Computed values

We ran r²SCAN + transition-state theory with a kT/h prefactor on a threefold-coordinated C atom on a top-layer Si site (three C neighbors, one dangling bond) near the polar 4H-SiC/SiO2 interface in model 4 (0.9 Å into the 4H-SiC from interface 1, the Si face, (0001), of 4H-SiC against SiO2, total charge 0, reaction: C-H + HF → C-F + H2) (remark: one path at one site in one model; an end point may not be fully relaxed; more than one step, with one saddle converged; a lower spin state wasn't relaxed; not checked against measurements) and found that its log10 of the ZPE-corrected forward rate constant in s⁻¹ at 125 °C is -33.5, its log10 of the ZPE-corrected forward rate constant in s⁻¹ at 400 °C is -14.3, its log10 of the backward rate constant in s⁻¹, including ZPE correction, at 125 °C is -24.2 and its log10 of the backward rate constant in s⁻¹, including ZPE correction, at 400 °C is -8.8.
When near-interface oxygen vacancy in a-Al2O3/a-In3GaZn2O8 (5.1 Å into the amorphous Al2O3 from interface 2, total charge 0, reaction: the O vacancy + H2 → 2 H on its cations) is calculated with HSE06 + transition-state theory with a kT/h prefactor (remark: one path at one site in one model; not checked against measurements), the log10 of the ZPE-corrected forward rate constant in s⁻¹ at 125 °C is 1.7, the log10 of the ZPE-corrected forward rate constant in s⁻¹ at 400 °C is 6.5, the log10 of the backward rate constant in s⁻¹, including ZPE correction, at 125 °C is -6.3 and the log10 of the backward rate constant in s⁻¹, including ZPE correction, at 400 °C is 1.8.
When a Si dangling bond back-bonded to three N atoms near the interface of Si3N4 on the polar faces of Al0.25Ga0.75N (5.1 Å into the amorphous Si3N4 from interface 2, the N face, (000-1), of Al0.25Ga0.75N against Si3N4, total charge +1, reaction: Si-H + H on an anion → bare Si + H2) is calculated with HISS + transition-state theory with a kT/h prefactor (remark: one path at one site in one model; the H2 is bound to the site; the reactants have a lower arrangement; not checked against measurements), the log10 of the ZPE-corrected forward rate constant in s⁻¹ at 125 °C is -11.0 and the log10 of the ZPE-corrected forward rate constant in s⁻¹ at 400 °C is -1.0.
When V_O defect in the interface region of Si4O5N2 on Si(001) (0.3 Å into the amorphous Si4O5N2 from interface 1, total charge 0, reaction: Si-Si + HF → Si-F + H-Si) is calculated with r²SCAN+rVV10 + transition-state theory with a kT/h prefactor (remark: one path at one site in one model; the reactants have a lower arrangement; not checked against measurements), the log10 of the ZPE-corrected forward rate constant in s⁻¹ at 125 °C is 10.0 and the log10 of the ZPE-corrected forward rate constant in s⁻¹ at 400 °C is 11.4.
We ran r²SCAN + transition-state theory with a kT/h prefactor on a Ge dangling bond back-bonded to three O atoms near the GeO2/Ge(001) interface (3.7 Å into the amorphous GeO2 from interface 2, total charge 0, reaction: Ge-H + H2O → Ge-OH + H2) (remark: one path at one site in one model; not checked against measurements) and found that its log10 of the ZPE-corrected forward rate constant in s⁻¹ at 125 °C is -13.0 and its log10 of the ZPE-corrected forward rate constant in s⁻¹ at 400 °C is -2.2.
We ran HSE06 + transition-state theory with a kT/h prefactor on an O vacancy near the interface of amorphous Al2O3 on amorphous InGaZn4O7 (1.9 Å into the amorphous Al2O3 from interface 1, total charge +2, reaction: H in the O vacancy + H on a nearby anion → the vacancy + H2) (remark: one path at one site in one model; the reactants have a lower arrangement; not checked against measurements) and found that its log10 of the ZPE-corrected forward rate constant in s⁻¹ at 125 °C is 7.1 and its log10 of the ZPE-corrected forward rate constant in s⁻¹ at 400 °C is 9.7.
We ran r²SCAN + transition-state theory with a kT/h prefactor on Si DB with Si_2O backbonding near the interface of HfO2/SiO2/Si(001) (0.5 Å into the Si from interface 4, the lower (001) face of Si against SiO2, total charge 0, reaction: Si-H + H′2 → Si-H′ + HH′) (remark: one path at one site in one model; the reactants have a lower arrangement; the same calculation in HSE06 missed its lab check) and found that its log10 of the ZPE-corrected forward rate constant in s⁻¹ at 125 °C is -6.8 and its log10 of the ZPE-corrected forward rate constant in s⁻¹ at 400 °C is 1.5.
We ran HSE06 + transition-state theory with a kT/h prefactor on normal O site near the interface of an amorphous HfO2 film on amorphous InGaZn4O7 (0.9 Å into the amorphous InGaZn4O7 from interface 2, total charge +1, reaction: O-H → H on another O, sought towards the channel's middle) (remark: one path at one site in one model; not checked against measurements) and found that its log10 of the ZPE-corrected forward rate constant in s⁻¹ at 125 °C is 10.9, its log10 of the ZPE-corrected forward rate constant in s⁻¹ at 400 °C is 11.9, its log10 of the backward rate constant in s⁻¹, including ZPE correction, at 125 °C is 8.2 and its log10 of the backward rate constant in s⁻¹, including ZPE correction, at 400 °C is 10.4.